First-principles data

We ran MACE-MPA-0 (machine-learned potential) on cubic perovskite BaVO3 and found that its G_VRH is 69.74 GPa, its polycrystalline Young's modulus (Hill) is 183.5 GPa, its elastic modulus C11 is 220.0 GPa, its elastic modulus C12 is 139.0 GPa, its elastic modulus C44 is 100.4 GPa and its Poisson's ratio (Hill) is 0.316.